Simulation summary

formula  space group  case  method  remark  result  lab value
Ba2 Cd1 Mg1 Se6 Zn2  C2/m, No. 12  -  DFT (PBEsol)  -  Debye temperature (elastic) 186.1 K  -
cubic CaZrF6  Fm-3m, No. 225  +2.4% biaxial strain in the (001) plane, other dimensions held  HSE06+BSE  -  lowest direct exciton binding energy 3.720 eV; optical gap (lowest bright exciton) 6.299 eV; index of refraction at 589 nm (excitons included) 1.458  -
Al1 F6 Sc1  Fm-3m, No. 225  -  DFT (PBEsol)  -  static relative permittivity 6.1  -
Au1 C1 Nb2  R3m, No. 160  -  DFT (PBEsol)  without LO-TO splitting  highest phonon wavenumber at q = 0 (without LO–TO splitting) 667 cm-1  -
Cs2 F6 Na1 Zn1  Fm-3m, No. 225  at 4 GPa  r2SCAN meta-GGA  without LO-TO splitting  highest phonon wavenumber at q = 0 (without LO–TO splitting) 437 cm-1  -
K2 O4 Te1  I4/mmm, No. 139  -  DFT (PBEsol)  -  E_form -1.44 eV per atom  -
Co1 Mn1 Ni5 Pt1  P4/mmm, No. 123  -  SevenNet-0 (machine-learned potential)  without LO-TO splitting  highest phonon wavenumber at q = 0 (without LO–TO splitting) 266 cm-1  -
La6Te4SO  C2/m  at 4 GPa  DFT (PBEsol)  -  atomic volume 26.7 Å³/atom  -
PbSn2Te3  Immm  -  HSE06 hybrid DFT  -  theoretical band gap 0.52 eV  -
L10 NbIr  -  +0.8% biaxial strain in the (110) plane  r2SCAN meta-GGA  -  theoretical band gap 0.00 eV  unstrained NbIr (phase not stated): band gap = 0 eV (a metal, no gap)
Hf1 Mo1 Ni1 Zr1  P4mm, No. 99  -  r2SCAN meta-GGA  -  D_calc 10.22 g/cm³; mean nearest-neighbour distance 2.811 angstrom; length of lattice vector a 3.287 angstrom; cell parameter along the c axis 6.383 angstrom; mean bond length between the Ni site and its 8 nearest neighbours 2.812 angstrom  -
Hg2At3Br  Cm  -  r2SCAN+D3(BJ)  -  E_form -0.54 eV per atom  -
Cr4In  I4/m  -  HSE06 hybrid DFT  -  theoretical band gap 0.00 eV  -
Cu4 Pd1 Sn1  F-43m, No. 216  -  PET-MAD-S 1.6 (machine-learned potential)  -  Voigt–Reuss–Hill shear modulus 36.45 GPa; modulus of elasticity (Hill average) 99.50 GPa; c11 160.7 GPa; c12 103.8 GPa; c44 42.98 GPa; polycrystalline Poisson's ratio ν (Hill average) 0.365  -
corundum-type Ga2O3  -  -3.6% biaxial strain in the (10-10) plane, other dimensions held  HSE06 hybrid DFT  -  theoretical band gap 5.45 eV  unstrained Ga2O3 (α, corundum, R-3c): band gap = 5.1 eV
Al1 Cd3 Ga2 Ir6  Cmmm, No. 65  -  PET-OMat-S (machine-learned potential)  -  atomic volume 15.6 Å³/atom  -